First-principles data

## PdTaNbS6 in Cm, neutral sulfur vacancy defect (site 2 of 6), pure-element reservoirs, 27-atom supercell
PET-OMat-S (machine-learned potential) results
remark: doubtful: it includes the strain energy of another functional's geometry
E_form: 2.0 eV

## TiH in Fm-3m, neutral interstitial hydrogen, supercell of 54 atoms, under hydrogen-rich conditions
rSCAN results
remark: doubtful: it includes the strain energy of another functional's geometry
E_form: -0.5 eV

## GeBiSbS4 in R3m, neutral germanium vacancy defect, pure-element reservoirs, 28-atom supercell
LDA results
remark: doubtful: it includes the strain energy of another functional's geometry
E_form: 1.0 eV

## Na2MnCl4 in Pbam, neutral sodium vacancy defect, pure-element reservoirs, 28-atom supercell
GGA-PBEsol results
E_form: 3.0 eV

## Bi2InSbTe6, neutral tellurium vacancy defect (site 5 of 6) in a sheet, pure-element reservoirs, 20-atom supercell
PET-OMat-S (machine-learned potential) results
E_form: 1.1 eV

## TiPtGe in R3m, neutral Pt-on-Ge antisite, under -0.5% of biaxial strain in the (111) plane, 24-atom cell, from the pure elements
GGA-PBEsol results
E_form: 2.4 eV

## Ba2SrP2O8 in R-3m, neutral barium vacancy defect, pure-element reservoirs, 26-atom supercell
GGA-PBEsol results
E_form: 9.6 eV

## LiInTi2O6 in R3, neutral titanium vacancy defect (site 1 of 2), pure-element reservoirs, 40-atom supercell
BLYP results
remark: doubtful: it includes the strain energy of another functional's geometry
E_form: 14.5 eV

## CrMoCN in P-6m2, neutral molybdenum vacancy defect, pure-element reservoirs, 32-atom supercell
GGA-PBEsol results
E_form: 3.1 eV

## Ca3ZnCu2O6 in P2/m, neutral interstitial hydrogen atom, pure-element reservoirs, 24-atom supercell
r²SCAN results
E_form: 0.3 eV

## 2H-MoS2 in P63/mmc, neutral Mo vacancy, under +2.4% of biaxial strain in the (0001) plane, 24-atom cell, Mo-rich
PET-OMat-S (machine-learned potential) results
remark: doubtful: it includes the strain energy of another functional's geometry
E_form: 6.3 eV

## Zr3Ge3N8 in C2, neutral interstitial copper atom, pure-element reservoirs, 28-atom supercell
SCAN results
remark: doubtful: it includes the strain energy of another functional's geometry
E_form: 2.5 eV

## TiSeTe in P-3m1, neutral titanium vacancy defect, +1% biaxial epitaxial strain on (0001) (ordered-phase indexing), 24-atom simulation cell, elemental phases as reference
optB88-vdW results
remark: doubtful: it includes the strain energy of another functional's geometry
E_form: 3.3 eV

## Sn2SSeTe2 in P3m1, neutral tellurium vacancy defect (site 2 of 2), pure-element reservoirs, 24-atom supercell
PBE+D3(BJ) results
E_form: 0.6 eV

## SnPtS2Se2 in P3m1, neutral selenium vacancy defect (next to 3 Sn), pure-element reservoirs, 24-atom supercell
PBE+D3(BJ) results
E_form: 1.3 eV

## InGa3Al2N6 in P3m1, neutral H interstitial, 36-atom cell, from the pure elements
PBE+D3 results
remark: doubtful: it includes the strain energy of another functional's geometry
E_form: 1.2 eV

## Ga3AlAsSb3 in R3m, neutral gallium-on-aluminum antisite, -1.5% biaxial epitaxial strain on (0001) (ordered-phase indexing), 32-atom simulation cell, elemental phases as reference
PET-MAD-S 1.6 (machine-learned potential) results
E_form: 0.3 eV

## CdHg3Zn2Te6 in P3m1, neutral tellurium vacancy defect (site 6 of 6), pure-element reservoirs, 36-atom supercell
GGA-PBEsol results
E_form: 1.2 eV

## Nb6InSn in Pm-3, neutral indium-on-tin antisite, pure-element reservoirs, 32-atom supercell
GGA-PBEsol results
E_form: 0.8 eV

## Sc4Y3N7 in C2/m, neutral yttrium vacancy defect (site 2 of 2), pure-element reservoirs, 42-atom supercell
r²SCAN results
E_form: 9.0 eV

## Zr2TaC in P63/mmc, neutral interstitial tantalum, pure-element reservoirs, 32-atom supercell
r²SCAN results
E_form: 1.7 eV

## SiGe3S4Se4 in P1, neutral germanium vacancy defect (site 2 of 3), pure-element reservoirs, 36-atom supercell
LDA results
E_form: 2.8 eV

## ScAl2InO6 in R3, neutral In-on-Sc antisite, 40-atom cell, from the pure elements
MACE-MPA-0 (machine-learned potential) results
E_form: 5.0 eV

## SnSi11 in Cm, neutral Sn-on-Si antisite (site 7 of 11), 36-atom cell, Si-rich
r²SCAN results
E_form: -1.4 eV

## Ge3Si2C3 in P3m1, neutral silicon vacancy defect (site 2 of 2), pure-element reservoirs, 32-atom supercell
PBE+D3(BJ) results
remark: doubtful: it includes the strain energy of another functional's geometry
E_form: 0.4 eV

## 3C-SiC in F-43m, neutral Si vacancy, 54-atom cell, Si-rich
SCAN results
remark: doubtful: it includes the strain energy of another functional's geometry
E_form: 7.7 eV

## VNbSe4 in P-6m2, neutral niobium vacancy defect, pure-element reservoirs, 24-atom supercell
GGA-PBE results
remark: doubtful: it includes the strain energy of another functional's geometry
E_form: 4.0 eV

## CsCl-type AuMg, neutral magnesium vacancy defect, supercell of 32 atoms, under gold-rich conditions
PET-OMAD-S (machine-learned potential) results
E_form: 0.8 eV

## Cu2Mn2AsSb in P4mm, neutral arsenic-on-antimony antisite, pure-element reservoirs, 24-atom supercell
SevenNet-l3i5 (machine-learned potential) results
E_form: -0.4 eV

## Ga2Al3Sb5 in Imm2, neutral aluminum-on-antimony antisite (next to 4 Al), pure-element reservoirs, 30-atom supercell
r²SCAN results
remark: doubtful
E_form: 2.7 eV

## CaCuP in P63/mmc, neutral phosphorus vacancy defect, pure-element reservoirs, 24-atom supercell
LAK results
remark: doubtful: it includes the strain energy of another functional's geometry
E_form: 4.1 eV

## HfZr3O8 in Pmm2, neutral oxygen vacancy defect (site 5 of 6), pure-element reservoirs, 24-atom supercell
LDA results
remark: doubtful: it includes the strain energy of another functional's geometry
E_form: 6.5 eV